Calculated properties

## FeCo2Ga (Fm-3m)
PBEsol+DMFT results
maximum PM-phase persistent d-shell moment: 2.603 μ_B
max. instantaneous d moment: 2.803 μ_B

## Hf2Mn3Fe (R-3m), point defect Mg_Mn, 1 in every 12 substituted
PBEsol+DMFT results
maximum PM-phase persistent d-shell moment: 0.845 μ_B
max. instantaneous d moment: 2.190 μ_B

## MnCo2Ge (Fm-3m), point defect Ir_Mn, 1 in every 8 substituted
PBEsol+DMFT results
maximum PM-phase persistent d-shell moment: 3.459 μ_B
max. instantaneous d moment: 3.630 μ_B

## elpasolite K2NaCuF6
PBEsol+DMFT results
remark: not the ground state
maximum PM-phase persistent d-shell moment: 1.796 μ_B
max. instantaneous d moment: 1.843 μ_B

## MnPdAl2 (P4/mmm)
PBEsol+DMFT results
maximum PM-phase persistent d-shell moment: 2.523 μ_B
max. instantaneous d moment: 2.938 μ_B

## half-Heusler TmNiSb
PBEsol+DMFT results
maximum PM-phase persistent d-shell moment: 0.021 μ_B
max. instantaneous d moment: 0.950 μ_B

## stannite copper iron tin sulfide (100), 8.1 Å thin film
PBEsol+DMFT results
remark: not the ground state
maximum PM-phase persistent d-shell moment: 2.988 μ_B
max. instantaneous d moment: 3.144 μ_B

## NiWP2 (P63/mmc), (10-10) surface, 8.6 Å film
PBEsol+DMFT results
maximum PM-phase persistent d-shell moment: 0.050 μ_B
max. instantaneous d moment: 1.006 μ_B
effective mass enhancement: 1.070